First-principles data

With r²SCAN+rVV10, we obtain for non-crystalline SnO2–SiO2–Ga2O3 (58.9 mol% SnO2, 30 mol% SiO2, 11.1 mol% Ga2O3) (remark: a learned potential made the glass) a Cahill-Watson-Pohl minimum thermal conductivity at T = 300 K of 0.97 W/(m·K), a Cahill–Pohl κ_min in the high-temperature limit of 1.1 W/(m·K), a P-wave velocity V_P of 5.16 km/s and a v_T of 2.79 km/s.